Within r2SCAN+rVV10, a surface Mo atom (bonded to 10 Mo, and to Si and I of the adsorbate; 0.1 Å above the adsorbate-free surface's top heavy atom; one of 3 alike) beside reacted SiI4 (split into Si (on Mo) and 4 × I (on Mo)) on adsorbate-free Mo(110) (adsorption density 0.89 nm⁻²) (remark: other products may be lower) is found to have a smallest bonded Mo–Mo distance of 2.69 Å, a maximum bond distance r_max(Mo–Mo) of 3.25 Å, a length of the Mo-Si bond to the adsorbed species of 2.47 Å and a length of the Mo-I bond to the adsorbed species of 2.94 Å.